Simulation summary

Crystal  Case  Functional  Remark  Result
short-circuited RuAl(110)/Hf₀.₅Zr₀.₅O₂(001)/RuAl(110) capacitor with a ferroelectric Pca2_1 film  8 cation planes thick, ordered alloy, CsCl-type RuAl strained to the film, abrupt single-domain model, polarization referenced to cubic fluorite, 1/2 F added per outermost cation at the top interface, P pointing away from the top interface  RPBE on r2SCAN+rVV10 geometries  not checked against measurements  out-of-plane internal field E_int in the film (positive if parallel to the polarization) 1.1 MV/cm
MFM capacitor at V = 0 (film: Pca21 Hf₀.₅Zr₀.₅O₂ (001), both electrodes: TiN (111) with Ti termination)  8 cation planes thick, ordered alloy, rock-salt TiN strained to fit the film, abrupt single-domain model, polarization counted from cubic fluorite, with Ti in place of all the outermost cations at its top interface, polarized toward the top interface  PBEsol on r2SCAN+rVV10 geometries  not checked against measurements; sensitive to spin; the film became distorted at an interface  out-of-plane internal field E_int in the film (positive if parallel to the polarization) -0.9 MV/cm
short-circuited metal/insulator/metal stack of monoclinic P21/c Hf₀.₅Zr₀.₅O₂(001) with O-terminated RuO₂(100) contacts on both sides  8 cation planes thick, ordered alloy, clamped to the polar phase's lattice, twofold axis a along the polar phase's long axis, rutile RuO2 strained to fit the film, abrupt single-domain model  LDA on r2SCAN+rVV10 geometries  not checked against measurements  magnitude of the out-of-plane electric field in the film 0.0 MV/cm